Computed values

Sc5SbTe5 (C2/m), (010) surface, ending in Sc5SbTe5 over Sc5SbTe5
functional: r2SCAN+rVV10
outward displacement of the outermost Sb atoms relative to the slab centre: 0.16 Å
outward displacement of the outermost Sc atoms relative to the slab centre: -0.24 Å

D019 MoRh$_3$ (P6$_3$/mmc, hexagonal), neutral $\mathrm{V_{Rh}}$ defect, Rh-rich regime
functional: r2SCAN meta-GGA
E$_f$: 2.31 eV

MnCoSiGe (Ge content 50%) (Pnma, orthorhombic), random solid solution
functional: r2SCAN meta-GGA
E$_f$: -0.34 eV per atom

Ta14AuS2 (R-3), (10-11) surface, ending in half a plane of Au over Ta
functional: r2SCAN meta-GGA
surface formation energy: 2.54 J m-2

LaMg2Ni (Cmcm), (100) surface, ending in LaMg2Ni over LaMg2Ni
functional: r2SCAN meta-GGA
outward displacement of the outermost Ni atoms relative to the slab centre: -0.35 Å
outward displacement of the outermost La atoms relative to the slab centre: -0.09 Å
outward displacement of the outermost Mg atoms relative to the slab centre: 0.03 Å

β-Ga$_2$O$_3$, vacancy-mediated Cl diffusion on the O sublattice, +3 charge state
functional: r2SCAN meta-GGA
remark: The guest and the vacancy have formal charges of one sign, so they may repel, and be kept together only by the definition
migration energy along [0 1 0]: 1.92 eV
highest transition-state energy among solute hops: 1.36 eV
upper limit of the migration energy within the (1 0 0) plane: 2.27 eV
upper-bound estimate of the three-dimensional migration energy barrier: 3.07 eV

La1 Mn1 O6 Te1(0 0 1) (C2/c, monoclinic), terminated by a half layer of La over O
functional: r2SCAN+U
outward displacement of the outermost La atoms relative to the slab centre: -0.52 Å

LuZrSb (I4/mmm), (110) surface, ending in half a plane of Zr over LuSb
functional: r2SCAN meta-GGA
direction-averaged surface stress (tensile positive): 1.2 N/m

Al2 S2 Se1 (C2/m, monoclinic)
functional: HSE06 hybrid DFT
computed band gap of the monolayer: 2.96 eV

Nb$_{0.5}$Hf$_{0.5}$B$_2$ (P6/mmm, hexagonal), random solid solution
functional: r2SCAN meta-GGA
alloy mixing energy E$_{mix}$: 0.0 meV per atom
solid-solution interaction parameter W: 0.000 eV per shared site
theoretical density: 9.13 g/cm3
departure of the cell volume from Vegard's law (positive if larger): -0.1 %

Hg1 Mg1 S2(01$\bar{1}$8) (R3m, rhombohedral), terminated by MgS (out of Hg1 Mg1 S2) over Hg1 Mg1 S2, from the bulk band edges
functional: HSE06 hybrid DFT
IP: 6.54 eV

Cd4 S5 Zn1 (R3m, rhombohedral), neutral $\mathrm{V_{Zn}}$ defect, Zn-rich regime
functional: r2SCAN meta-GGA
E$_f$: 3.98 eV

monoclinic ZrO2 (P21/c), Sc on Zr's site next to Y on Zr's site
functional: HSE06 hybrid DFT
remark: the host may rearrange around Sc_Zr–Y_Zr(0)
association energy (energy cost of separating the pair) for ($\mathrm{Sc_{Zr}}$–$\mathrm{Y_{Zr}}$)$^{0}$ from $\mathrm{Sc_{Zr}}^{0}$ + $\mathrm{Y_{Zr}}^{0}$: 1.36 eV

zinc-blende AlSb, Sb diffusing interstitially, path: the easiest
functional: r2SCAN+rVV10 on a learned potential's paths
diffusion energy barrier: 0.61 eV

Ba3As2P4O16 (C2/c), K on Ba's site, site 8f at 0.21 0.07 0.77
functional: r2SCAN with HSE06 band edges
remark: further charges may be stable
photoluminescence linewidth at 300 K for recombination of a conduction-band electron with the defect in charge state 0: 0.76 eV

BaMo6S8 (R-3), (10-11) surface, ending in half a plane of Ba over S
functional: r2SCAN meta-GGA
direction-averaged surface stress (tensile positive): 0.4 N/m

In1 Pt1(3 1 $\bar{3}$) (C2/m, monoclinic), terminated by In over In and Pt$_5$In
functional: r2SCAN meta-GGA
surface formation energy: 1.08 J m-2

Nb3 S5(1 0 0) (P1, triclinic), terminated by S over S, Nb and S
functional: r2SCAN meta-GGA
vacuum work function: 5.14 eV

O12 Rh2 Y5(0 0 1) (C2/m, monoclinic), terminated by Y over 2 O
functional: r2SCAN meta-GGA
vacuum work function: 2.24 eV

Ag1 Cd1 Cu1 Ge1 Se4(1 0 3) (I$\bar{4}$, tetragonal), terminated by Se over Ge, from the bulk band edges
functional: HSE06 hybrid DFT
conduction band minimum below the vacuum level: 4.89 eV

F3 O5 V3(0 1 0) (Cc, monoclinic), terminated by F over F and 2 O
functional: r2SCAN+U
local moment on the vanadium atoms nearest the surface: 0.08 Bohr magnetons

Cl1 Er1 Mo1 O4 (C2/m, monoclinic), $\mathrm{Cl_{O}}$ defect, lattice site 8j, frac. coords. 0.2 0.31 0.15, grown under conditions where the defect forms most readily
functional: r2SCAN with HSE06 band edges
formation energy E$_f$ of the defect with charge +1 for a Fermi level at the top of the valence band: -0.79 eV
formation energy E$_f$ of the defect with charge 0 for a Fermi level at the top of the valence band: 1.57 eV

Cu2 O2 Sr1 (I4$_1$/amd, tetragonal), $\mathrm{Cu_{Sr}}$ defect
functional: r2SCAN with HSE06 band edges
remark: further charges may be stable
zero-phonon energy for hole capture at a centre of charge -3: 2.99 eV
lattice reorganization energy λ (h⁺ capture, initial q = -3): 0.60 eV
average phonon energy ⟨ħω⟩ for hole trapping at a defect of charge -3: 28 meV
Huang–Rhys factor (lower bound) for hole capture in the -3 charge state: 21.3
classical activation barrier to radiationless hole capture at a centre of charge -3: 2.36 eV
PL peak position for radiative hole capture by the -3 charge state: 2.38 eV

SrAgBi (P63/mmc), (0001) surface, ending in half a plane of Sr over AgBi
functional: r2SCAN+rVV10
surface formation energy: 0.86 J m-2